Formula & System & Functional & Remark & Wave number (harmonic) [cm⁻¹] \\
\hline
α-cristobalite SiO2(101) with 4.9 single silanols per nm² & band of the rock of CH3 bonded to C (the highest in wavenumber of 5 such; one mode per cell) at the reacting site after the step O-HfCl3* + tBuOH → O-HfCl2(OtBu)* + HCl (earlier: HfCl4 binds at O-H and loses Cl as HCl), 1.6 nm² cell & r2SCAN+rVV10 & such values missed their lab check in r2SCAN+rVV10; the product may have lower forms & 1187 \\